First-principles data

When Rb2Ca2AsSb (space group P4mm) ((001)-plane biaxial strain: +1%) is calculated with GW (G0W0@PBE), the computed electronic band gap is 2.24 eV. We ran DFT (PBE) on InGa2N3 (space group P63mc) (-0.5% biaxial strain in the (0001) plane) and found that its computed electronic band gap is 0.45 eV.